Calculated properties

compound, symmetry, system, functional, result
bixbyite In2O3, #206, "Cu_In, S6 In site, q = 0, 2 unpaired spins", GGA-PBEsol, Cu–O distance to the 6 nearest O neighbors 2.06 Å; stretching force constant between copper and each of its 6 nearest oxygen atoms 1.9 eV/Å²
B1 MgO, -, "Cu_i, defect charge of +1", HSE06, Cu–O distance to the 4 nearest O neighbors 1.94 Å; Cu–Mg distance to the 4 nearest Mg neighbors 2.18 Å